DFT results

crystal, symmetry, case, method, remark, result, experiment
rutile-type silica, -, "Ag substituting for Si (AgSi), 1 of 8 replaced", PBE, doubtful, cell spin magnetic moment 0.499 Bohr magnetons; maximum spin magnetic moment on a single atom 0.186 Bohr magnetons, -
Cd4Te3S, P-43m, -, PBE0@PBE, -, computed energy band gap 2.1 eV, -
zincblende cadmium oxide(110) surface, -, 10.8 Å thick, HSE06+D3(BJ), -, computed energy band gap 1.5 eV, bulk CdO (phase not stated): optical gap = 2.1 eV (table mostly from optical gaps)
rhombohedral ordered In0.4Ga0.6As(11-20) surface, "R3m, #160", 4.1 Å thick, r2SCAN+D3(BJ), -, IP 5.4 eV, -